## H_i in an m-HfO2(010) stack with TiN(001) electrodes on both sides, in m-HfO2, 7.8 Å from the electrode surface plane at interface 1, areal density 9.4×10¹³ cm⁻²
HSE results
remark: one site in one model
charge state q(E_F = E_F,electrode): -1 e
ΔN_Bader of the electrode due to the defect (positive for electrons gained): -0.45
minimum bond length at the H atom (H–Hf bond): 1.93 angstrom
net atomic charge of H from Bader analysis: -0.56 e